Computed values

formula, symmetry, case, method, remark, result
LaRuSi, P4/nmm, r2SCAN-relaxed structure, r2SCAN meta-GGA, -, "product of bulk resistivity and electron mean free path for current along a, with constant mean free path 17.6 ×10⁻¹⁶ Ω m²; ρλ along the c axis at constant λ 12.5 ×10⁻¹⁶ Ω m²; resistivity scaling figure of merit ρλ (constant-λ approximation, from orientation-averaged σ) 15.5 ×10⁻¹⁶ Ω m²"
SrNb4O6, P4/mmm, r2SCAN structure, r2SCAN + spin-orbit coupling, -, "product of bulk resistivity and electron mean free path for current along a, with constant mean free path 17.9 ×10⁻¹⁶ Ω m²; ρλ along the c axis at constant λ 522 ×10⁻¹⁶ Ω m²; resistivity scaling figure of merit ρλ (constant-λ approximation, from orientation-averaged σ) 26.4 ×10⁻¹⁶ Ω m²"
CaNiGe₂, Cmcm, "r²SCAN geometry, c < a < b setting", DFT (PBEsol), -, "product of bulk resistivity and electron mean free path for current along a, with constant mean free path 13.0 ×10⁻¹⁶ Ω m²; (ρ₀λ)_b, constant mean free path 19.0 ×10⁻¹⁶ Ω m²; ρλ along the c axis at constant λ 10.1 ×10⁻¹⁶ Ω m²; resistivity scaling figure of merit ρλ (constant-λ approximation, from orientation-averaged σ) 13.1 ×10⁻¹⁶ Ω m²"
Nb₃Ga₂, P4/mbm, r2SCAN-relaxed structure, HSE06 hybrid DFT, -, "product of bulk resistivity and electron mean free path for current along a, with constant mean free path 27.0 ×10⁻¹⁶ Ω m²; ρλ along the c axis at constant λ 11.6 ×10⁻¹⁶ Ω m²; resistivity scaling figure of merit ρλ (constant-λ approximation, from orientation-averaged σ) 18.7 ×10⁻¹⁶ Ω m²"
YPd2Si2, I4/mmm, -, HSE06 hybrid DFT, not checked against measurements, "product of bulk resistivity and electron mean free path for current along a, with constant mean free path 15.1 ×10⁻¹⁶ Ω m²; ρλ along the c axis at constant λ 7.62 ×10⁻¹⁶ Ω m²; (ρ₀λ)_avg, average over transport directions, constant mean free path 11.4 ×10⁻¹⁶ Ω m²"
Ni3Sn, P63/mmc, -, RPBE, not checked against measurements, "product of bulk resistivity and electron mean free path for current along a, with constant mean free path 20.7 ×10⁻¹⁶ Ω m²; ρλ along the c axis at constant λ 7.71 ×10⁻¹⁶ Ω m²; (ρ₀λ)_avg, average over transport directions, constant mean free path 13.3 ×10⁻¹⁶ Ω m²"
Rh2Si, Pnma, -, TASK, not checked against measurements, "product of bulk resistivity and electron mean free path for current along a, with constant mean free path 15.7 ×10⁻¹⁶ Ω m²; (ρ₀λ)_b, constant mean free path 16.2 ×10⁻¹⁶ Ω m²; ρλ along the c axis at constant λ 10.9 ×10⁻¹⁶ Ω m²; (ρ₀λ)_avg, average over transport directions, constant mean free path 13.8 ×10⁻¹⁶ Ω m²"
epsilon-CoSi, -, -, DFT (PBEsol), not checked against measurements, ρλ at constant λ 99.3 ×10⁻¹⁶ Ω m²
SnP, I4mm, r2SCAN structure, HSE06 hybrid DFT, -, "product of bulk resistivity and electron mean free path for current along a, with constant mean free path 8.96 ×10⁻¹⁶ Ω m²; ρλ along the c axis at constant λ 72.9 ×10⁻¹⁶ Ω m²; resistivity scaling figure of merit ρλ (constant-λ approximation, from orientation-averaged σ) 12.7 ×10⁻¹⁶ Ω m²"
Pd2Si, P-62m, -, r2SCAN + spin-orbit coupling, not checked against measurements; the phonons aren't converged, "product of bulk resistivity and electron mean free path for current along a, with constant mean free path 22.2 ×10⁻¹⁶ Ω m²; ρλ along the c axis at constant λ 14.4 ×10⁻¹⁶ Ω m²; (ρ₀λ)_avg, average over transport directions, constant mean free path 18.8 ×10⁻¹⁶ Ω m²"
Cu₃AsS₄, P4̄3m, r2SCAN-relaxed structure, HSE06 hybrid DFT, -, ρλ at constant λ 109 ×10⁻¹⁶ Ω m²
HfRh₃B, Pm3̄m, r2SCAN-relaxed structure, DFT (PBEsol), "its Fermi surface is small, so slight doping could change this greatly; it has a gap, or nearly one, in some functional, so may be no metal", ρλ at constant λ 537 ×10⁻¹⁶ Ω m²
Ni2P, P-62m, r2SCAN structure, LAK, -, "product of bulk resistivity and electron mean free path for current along a, with constant mean free path 12.3 ×10⁻¹⁶ Ω m²; ρλ along the c axis at constant λ 14.7 ×10⁻¹⁶ Ω m²; resistivity scaling figure of merit ρλ (constant-λ approximation, from orientation-averaged σ) 13.0 ×10⁻¹⁶ Ω m²"
YNi₄B, P6/mmm, -, r2SCAN meta-GGA, not checked against measurements, "product of bulk resistivity and electron mean free path for current along a, with constant mean free path 24.6 ×10⁻¹⁶ Ω m²; ρλ along the c axis at constant λ 9.29 ×10⁻¹⁶ Ω m²; (ρ₀λ)_avg, average over transport directions, constant mean free path 15.9 ×10⁻¹⁶ Ω m²"
PtPb4, P4/nbm, r2SCAN structure, DFT (PBEsol), -, "product of bulk resistivity and electron mean free path for current along a, with constant mean free path 16.1 ×10⁻¹⁶ Ω m²; ρλ along the c axis at constant λ 14.3 ×10⁻¹⁶ Ω m²; resistivity scaling figure of merit ρλ (constant-λ approximation, from orientation-averaged σ) 15.4 ×10⁻¹⁶ Ω m²"
δ-TaN, -, r2SCAN-relaxed structure, HSE06 hybrid DFT, the lattice has imaginary phonons at 295 K in one or more functionals, ρλ at constant λ 4.62 ×10⁻¹⁶ Ω m²
NaTl, Fd3̄m, r2SCAN-relaxed structure, HSE06 hybrid DFT, the lattice has imaginary phonons at 295 K in one or more functionals, ρλ at constant λ 25.4 ×10⁻¹⁶ Ω m²
BaAg₂Sn₂, I4/mmm, r2SCAN-relaxed structure, r2SCAN meta-GGA, -, "product of bulk resistivity and electron mean free path for current along a, with constant mean free path 19.3 ×10⁻¹⁶ Ω m²; ρλ along the c axis at constant λ 13.1 ×10⁻¹⁶ Ω m²; resistivity scaling figure of merit ρλ (constant-λ approximation, from orientation-averaged σ) 16.7 ×10⁻¹⁶ Ω m²"
RuSn₂, I4/mcm, r2SCAN-relaxed structure, r2SCAN + spin-orbit coupling, -, "product of bulk resistivity and electron mean free path for current along a, with constant mean free path 10.2 ×10⁻¹⁶ Ω m²; ρλ along the c axis at constant λ 13.7 ×10⁻¹⁶ Ω m²; resistivity scaling figure of merit ρλ (constant-λ approximation, from orientation-averaged σ) 11.2 ×10⁻¹⁶ Ω m²"
Hf₂Zn, I4/mmm, r2SCAN-relaxed structure, LAK, -, "product of bulk resistivity and electron mean free path for current along a, with constant mean free path 10.8 ×10⁻¹⁶ Ω m²; ρλ along the c axis at constant λ 22.8 ×10⁻¹⁶ Ω m²; resistivity scaling figure of merit ρλ (constant-λ approximation, from orientation-averaged σ) 13.1 ×10⁻¹⁶ Ω m²"
LaNiSb, P6₃/mmc, r2SCAN-relaxed structure, DFT (PBEsol), -, "product of bulk resistivity and electron mean free path for current along a, with constant mean free path 29.7 ×10⁻¹⁶ Ω m²; ρλ along the c axis at constant λ 73.3 ×10⁻¹⁶ Ω m²; resistivity scaling figure of merit ρλ (constant-λ approximation, from orientation-averaged σ) 37.0 ×10⁻¹⁶ Ω m²"
LaPt, Cmcm, -, r2SCAN meta-GGA, not checked against measurements, "product of bulk resistivity and electron mean free path for current along a, with constant mean free path 11.5 ×10⁻¹⁶ Ω m²; (ρ₀λ)_b, constant mean free path 15.1 ×10⁻¹⁶ Ω m²; ρλ along the c axis at constant λ 8.53 ×10⁻¹⁶ Ω m²; (ρ₀λ)_avg, average over transport directions, constant mean free path 11.1 ×10⁻¹⁶ Ω m²"
AuAl, P2₁/m, -, RPBE, not checked against measurements, "resistivity–mean free path product ρλ, xx component along a, constant-λ approximation 18.9 ×10⁻¹⁶ Ω m²; ρλ product (constant mean free path), yy, along b 15.2 ×10⁻¹⁶ Ω m²; product of resistivity and mean free path (ρλ)_zz at constant λ 9.70 ×10⁻¹⁶ Ω m²; ρλ product (constant mean free path), xz 0.917 ×10⁻¹⁶ Ω m²; (ρ₀λ)_avg, average over transport directions, constant mean free path 13.5 ×10⁻¹⁶ Ω m²"
SrNi₂Ge, P6₃/mmc, r2SCAN-relaxed structure, HSE06 hybrid DFT, -, "product of bulk resistivity and electron mean free path for current along a, with constant mean free path 7.52 ×10⁻¹⁶ Ω m²; ρλ along the c axis at constant λ 77.0 ×10⁻¹⁶ Ω m²; resistivity scaling figure of merit ρλ (constant-λ approximation, from orientation-averaged σ) 10.8 ×10⁻¹⁶ Ω m²"